Computed values

The point defect Se(O) in IGZO (P2/m, #10) (Ga and Zn ordered in rows, charge +3, spin 1/2, on the O site with 1 Ga and 3 In at a mean 2.15 Å, about C1 symmetry, nucleus: Se with 1 O at 1.84 Å, 2 In at 2.50 to 2.89 Å and 1 Ga at 2.63 Å, part of the defect and with the most spin) was studied in DD-PBE0 on HSE06 geometries (remark: this charge is never the stable one; the isotropic part lacks core polarization), where its isotropic ⁷⁷Se hyperfine coupling a equals 741 MHz and its axial ⁷⁷Se hyperfine coupling b (A∥ = a + 2b) equals 251 MHz.
Within DFT (r2SCAN), the point defect Ag(i) in α-quartz silica (charge +1, atom: Ag with 6 O at 2.23 to 2.61 Å, part of the defect) is found to have a Bader charge of Ag (ground state) of 0.69 e.